Simulation summary

Mo in Im-3m, C-F pair (interstitial C and F off-centre on a vacant Mo site), 108-site supercell
functional: RPBE on rescaled r2SCAN geometries
remark: not checked against measurements; may include binding to the vacancy beside F; the interaction reaches far, so further shells and periodic images may matter; only an order of magnitude, with no vibrational entropy
log10 of the equilibrium association constant K = [XY]/([X][Y]) in dilute solution at 100 °C (pair and free-solute concentrations per host atom): 17.6
log10 of the equilibrium association constant K = [XY]/([X][Y]) in dilute solution at 400 °C (pair and free-solute concentrations per host atom): 9.5